Computed values

According to r2SCAN, Mo(i) in 4H-carborundum (total magnetic moment 2 μB for q = +2 and 1 μB for q = +1) (remark: the spin is unsure; this method missed its lab check) has a (+/2+) charge transition level above the VBM of 0.52 eV and a (+/2+) charge transition level below the CBM of 2.08 eV.
According to HSE06//r2SCAN+rVV10, initially bare bixbyite Y2O3(111), after adsorbing 4.6 HF per nm² (1.94 nm² cell) (remark: a rebuilt layer, which a real surface needn't reach) has a vacuum level shift relative to the unmodified surface, referenced to the electrostatic potential deep in the slab of -1.40 eV.
According to ωB97M-V//ωB97X-D3(BJ), the gas-phase ion-pair formation e⁻ + HfCp2(OH)2 → HfCp2(OH)⁺ + OH⁻ + e⁻ (remark: not checked against measurements) has an E_th (thermochemical, 0 K) of 8.61 eV.
According to transition-state theory with Eckart tunneling on PBE0-D3(BJ)//ωB97X-D3(BJ), the oxidative addition reaction PtCl2(CO)2 + H2O → PtH(OH)Cl2(CO)2 in the gas phase (remark: the same calculation in ωB97M-V missed its lab check on rates; may be far slower at low pressure) has a log₁₀ of the rate coefficient in cm³ molecule⁻¹ s⁻¹ at 100 °C in the high-pressure limit of -50.1, a log₁₀ of the rate coefficient in cm³ molecule⁻¹ s⁻¹ at 200 °C in the high-pressure limit of -42.4, a log₁₀ of the rate coefficient in cm³ molecule⁻¹ s⁻¹ at 300 °C in the high-pressure limit of -37.3 and a log₁₀ of the rate coefficient in cm³ molecule⁻¹ s⁻¹ at 400 °C in the high-pressure limit of -33.7.
According to transition-state theory on r2SCAN+rVV10, the reaction MoO2Cl2 → MoO2Cl* + Cl* at a full inhibitor layer of acetic acid (bound by AcOH → C2H3O2* + ½ H2; 6.8 per nm²), less one molecule per cell, on Co (0001), bare (supercell area 1.47 nm², p_gas = 10 Pa) (remark: not checked against measurements; the inhibitors move aside, over an unknown barrier; with estimated vibrations) has an Arrhenius activation energy of the reaction from the adsorbed state at 400 °C of 0.12 eV, a log10 of the frequency factor for reaction of the adsorbed molecule in s⁻¹ at 400 °C of 13.2, a log10 of the rate constant from the adsorbed state in s⁻¹ at 400 °C of 12.3, a lg(k_rev/s⁻¹), T = 400 °C of 10.4 and a log10 of the forward rate per site in s⁻¹ at 400 °C, ignoring the reverse reaction of 4.2.
At the HSE06 (relaxed in HSE06) + transition-state theory with r2SCAN prefactors level, an interstitial H2 molecule in amorphous In-Ga-Zn oxide (In:Ga:Zn = 2:1:2) (mean over sites beside voids) (remark: a learned potential made the glass; not checked against measurements) shows a log10 of the per-second rate, lowest barrier, for H2 → metal-site H + hydroxyl at charge 0 and 100 °C of 7.7, a log10 of the per-second rate, lowest barrier, for H2 → metal-site H + hydroxyl at charge 0 and 250 °C of 8.9 and a log10 of the per-second rate, lowest barrier, for H2 → metal-site H + hydroxyl at charge 0 and 400 °C of 9.6.
According to B2GP-PLYP-D3(BJ)//ωB97X-D3(BJ), the dissociative attachment process e + SnF3I → I + SnF3⁻ in the gas phase (remark: not checked against measurements) has an E_th (thermochemical, 0 K) of -1.67 eV.
At the HSE06 (relaxed in HSE06) level, a-In-Ga-O (In:Ga = 1:2) containing an O_i defect (at a site where it rests at charge 0 as a peroxide ion, with O bonded to Ga at 1.82 Å, and O bonded to Ga at 1.81 Å, Ga at 2.22 Å) (remark: a learned potential made the glass; not checked against measurements, and a related check on crystals missed; one site in one model; includes a lasting rearrangement of the glass) shows a (2-/0) charge transition level above the VBM of 1.40 eV.
According to rev-vdW-DF2//r2SCAN+rVV10, the reaction OH* + iPrOH → OiPr* + H2O (iPrOH = isopropanol) on a-HfO2 slab with 6.7 surface OH per nm² (surface cell area 1.19 nm²) (remark: r2SCAN+rVV10 missed its lab check on barriers; one patch of a glass that a learned potential made) has an activation barrier relative to the adsorbed state of 0.50 eV and a transition-state energy referenced to the reactants at infinite separation of -0.55 eV.
According to HSE06, Cu(i) in sapphire (aluminium oxide) (charge 0, spin 1/2, about C1 symmetry, nucleus: O with 4 Al at 1.80 to 2.21 Å and 1 Cu at 2.22 Å, 2.21 Å from the atom with the most spin) (remark: this charge is never the stable one) has a smallest-magnitude principal value of the ¹⁷O hyperfine tensor of -163 MHz, a principal component of A(¹⁷O) with the second-largest magnitude of -163 MHz, a ¹⁷O principal hyperfine coupling constant (largest in magnitude) of -209 MHz and a core correction A_1c to the ¹⁷O Fermi-contact hyperfine coupling of 9.83 MHz.
According to PBE0-D3(BJ)//ωB97X-D3(BJ), F atom loss from gaseous WF5(NH2) to form WF4(NH2) (remark: not checked against measurements) has a 0 K bond dissociation energy of 4.30 eV.
According to HSE06, the Ge(Si)–H(i) center in beta-trisilicon tetranitride (charge-state-specific ground-state geometry) (remark: not checked against measurements) has a (-/+) charge transition level above the VBM of 3.02 eV, a pressure coefficient of ε(+1/-1) − E_V of 0 meV/GPa and a d(E_C − E_T)/dp, +1/-1 level of 14 meV/GPa.
At the ωB97M-V/C-PCM//B3LYP-D4 with no outer waters level, the aqueous equilibrium [Ni(H2O)6]²⁺ + NH2OH ⇌ [Ni(NH2OH)(H2O)5]²⁺ + H2O (ligand, in any protonation state: hydroxylamine) (remark: the same calculation in ωB97M-V/SMD missed its lab check) shows a lg K for complex formation at 25 °C of 3.5.
According to r2SCAN+rVV10, the etch step (*O)3Hf(OH) + HCl(g) → (*O)3HfCl + H2O(g) (HCl replacing OH; Hf in place of the reacting Si atom) on α-cristobalite SiO2(101) with 4.9 single silanols per nm² (1.63 nm² cell) has a ZPVE term in ΔE_r (sep. reactants → sep. products) of 0.07 eV.
At the r2SCAN+rVV10 level, the reaction Sc (adatom) + Ga (top layer) → Sc (top layer) + Ga (adatom) (incorporation of an adatom) on clean GaN(10-10) (1.32 nm² cell) shows a mean adatom–host bond distance for scandium of 2.04 angstrom and a mean length of the bonds between scandium in the uppermost layer and neighbouring host atoms of 2.04 angstrom.
According to r2SCAN-D4//ωB97X-D3(BJ), the gas-phase DEA channel C2H3Cl + e⁻ → CHCl⁻ + CH2 (parent molecule: chloroethylene) (remark: not checked against measurements) has an E_th (thermochemical, 0 K) of 5.42 eV.
At the ωB97M-V//ωB97X-D3(BJ) level, the gas-phase dissociative electron attachment e⁻ + InF(OH) → InF + OH⁻ (remark: not checked against measurements) shows an E_th (thermochemical, 0 K) of -0.22 eV.
According to r2SCAN+rVV10, the reaction C2H2(g) → C2H2* (addition to dangling bonds; one C atom bonds to each site) at the two atoms of one dimer (bare Ge and bare Ge) on otherwise Cl-passivated Si(001)-2×1 surface (2.36 nm² supercell) (remark: not checked against measurements) has an E_ads of the unreacted molecule (negative = bound) of -0.75 eV and an energy of the product relative to the separated reactants of -2.30 eV.
According to HSE06 on r2SCAN+rVV10 geometries, an isolated slab with 8 metal-atom layers built from bulk P21/c ZrO2 in the (-101) orientation (O-to-N exchange at 3:2, 1× per face per 35 Å² cell) (remark: not checked against measurements; the k-mesh can miss a band edge) has an electron affinity from the bulk CBM, averaged over both surfaces of 2.38 eV.
At the DD-r2SCAN level, Na(Zn) in zincblende zinc(II) sulfide (space group #216) (charge-state-specific ground-state geometry) (remark: not checked against measurements) shows a ΔV_rel (q = -1, E_F = E_V) of 11.2 Å³, a relaxation volume (charge state -1, electron reservoir at the CBM) of 1.3 Å³, a dΔE_f/dε for (001) in-plane biaxial strain (positive in tension), q = -1, ε_F = 0 at the VBM of -45 meV/% and a dE_f/dε (uniaxial stress ∥ [110], tensile ε > 0, q = -1, E_F = E_VBM) of -23 meV/%.
According to harmonic transition-state theory on r2SCAN+rVV10//rev-vdW-DF2, the reaction Si2H6* → SiH3SiH2* + H* on Mo(110) precovered with 2.9 (CH3)3CN per nm² (1.75 nm² cell) (remark: the same calculation in rev-vdW-DF2 missed its lab check on clean surfaces' barriers; the saddle is mainly another motion than the bond's breaking) has a log10 of the reactive sticking probability at 300 °C, assuming no blocking by the layer of -3.4.
At the harmonic transition-state theory on optB88-vdW//rev-vdW-DF2 level, the reaction TiCpNCl* → TiNCl* + (Cp)* on N/Ti-terminated TiN(100) (remark: the same calculation in rev-vdW-DF2 missed its lab check on barriers; DFT didn't follow the whole path) shows a log10 k_fwd (s⁻¹) at 200 °C of 0.2, a log10 k_fwd (s⁻¹) at 300 °C of 2.5, a log10 k_fwd (s⁻¹) at 400 °C of 4.1 and a log10(k_rev/s⁻¹) at 300 °C, per site at unit coverages of 11.9.
At the HISS level, self-localized holes in the peroxide configuration (q = +2) in an amorphous In-Zn-O network with 1 In to every 2 Zn (on atoms within a few Å of an O site at the top of the valence band, originally bonded to Zn at 1.99 Å, In at 2.12 Å, In at 2.41 Å, Zn at 2.49 Å) (remark: a learned potential made the glass; not checked against measurements, and a related check on crystals missed; a single hole may be bound too weakly; one site in one model; includes a lasting rearrangement of the glass; a lower form of another sort isn't counted) shows a U_eff of -0.98 eV.
At the PBEsol ΔSCF on HSE06 geometries level, a Zn atom (bonded to 1 H at 1.68 Å and 3 O at 1.92 to 2.06 Å; bonded to the added H; 0.3 Å into the amorphous InGa3Zn2O8 from the interface) at an O vacancy with added 2 H (charge +2; 0.9 Å into the amorphous InGa3Zn2O8 from the interface) in a stack of amorphous Al2O3 on amorphous InGa3Zn2O8 (remark: atoms' shifts narrowly missed their lab check; one small model of the interface; includes a wider rearrangement of the stack) shows a ΔBE (Zn 2p, same atom, with defect minus without) of 0.79 eV, an initial-state part of the defect-induced Zn 2p BE shift (same atom, with vs. without the defect) of 1.07 eV and a core-hole screening contribution to the Zn 2p shift with respect to the same atom in the absence of the defect of -0.28 eV.
At the TASK on r2SCAN geometries level, tetragonal SnO2 (P42/mnm) with 6.25% of the Sn atoms replaced by P (1.7×10²¹ cm⁻³) (regularly spaced neutral dopants, constrained to the pristine r2SCAN cell, no SO coupling) (remark: not checked against measurements) shows an electron–dopant coupling strength (RMS matrix element × cell volume, Δk = 0.82 Å⁻¹, 1.90 eV from the CB edge) of 3 eV Å³.
At the PBEsol ΔSCF on r2SCAN+rVV10 geometries level, an F atom (in F5W; bonded to W, and to Si of the surface) of reacted WF6 (split into F5W (on Si) and F (on Si)) on bare NiSi(010), in the setting Pnma, whose b is the shortest axis (coverage 0.89 per nm²) (remark: not checked against measurements; the thin slab distorts; the surface is metastable, as it has a lower form; other products may be lower) shows a F 1s binding energy shift relative to F bonded to W in gas-phase WF6 (work function of the adsorbate-free surface added) of -2.52 eV.
At the HSE06 on r2SCAN geometries level, an O atom (bonded to 2 In and 2 Zn at 2.01 to 2.37 Å) in amorphous InGaZnO_x (In/Ga/Zn molar ratio 1/1/2) (defect-free, melt-quenched sample 2) (remark: such values missed their lab check; a learned potential made the glass) shows a ¹⁷O C_Q of -2.83 MHz.
At the r2SCAN level, C(i) in monoclinic gallia (net charge 0, at the O lattice position having 3 Ga atoms 1.84 to 1.94 Å away) (remark: such values missed their lab check) shows an initial-state O 1s core-level binding energy shift relative to the pristine crystal for an atom 3.0 Å from the defect center (higher value of 2 inequivalent site types at that distance) of 0.09 eV, an initial-state O 1s BE shift vs. pristine bulk (one atom, 3.1 Å from defect center) of 0.08 eV, an initial-state O 1s BE shift vs. pristine bulk (one atom, 3.2 Å from defect center) of 0.16 eV, an initial-state O 1s BE shift vs. pristine bulk (one atom, 3.6 Å from defect center) of -0.19 eV, an initial-state O 1s BE shift vs. pristine bulk (one atom, 3.9 Å from defect center) of 0.17 eV and an initial-state O 1s BE shift vs. pristine bulk (one atom, 4.7 Å from defect center) of 0.16 eV.
According to RPBE//rev-vdW-DF2, CH3 on Al-terminated θ-CuAl2(001) (remark: the same calculation in rev-vdW-DF2 missed its lab check on binding energies) has a G_ads (harmonic), 10 Pa, 200 °C of -0.79 eV, a G_ads (harmonic), 10 Pa, 300 °C of -0.57 eV and a G_ads (harmonic), 10 Pa, 400 °C of -0.35 eV.
At the HISS level, defect complex V_O + 2 H near the heterointerface of an amorphous Al2O3 film on amorphous SiO2 (0.6 Å into the a-Al2O3 from interface 1) (remark: one site in one model; a lower structure may be missing; includes a wider rearrangement of the stack; not checked against measurements) shows an E_b relative to 2 free H atoms (positive if bound), at fixed charge q = +2 of 5.94 eV and an E_b relative to 2 free H atoms (positive if bound), E_F at midgap of a-Al2O3 of 5.94 eV.
At the r2SCAN on HSE06 geometries level, N(O) in magnesia (MgO) (charge +2, spin 1/2, about C2v symmetry, nucleus: O with 6 Mg at 2.10 to 2.16 Å, 2.72 Å from the atom with the most spin, mean of 4 alike) (remark: this charge is never the stable one) shows a Voronoi atomic spin population ρ of 0.028 electrons.
According to PBEsol, the C(O)–V(O) center in wurtzite beryllia (in the energetically most favorable arrangement on its migration route) (remark: a rival form or path lies close; not checked against measurements) has a minimum principal component of the elastic dipole tensor for q = 0 (positive = expansive) of 7.5 eV, a median of the three elastic dipole tensor eigenvalues for the defect with charge 0 (positive when the crystal tends to expand) of 14.5 eV and a largest principal value of the elastic dipole tensor in charge state 0 (positive for lattice expansion) of 15.7 eV.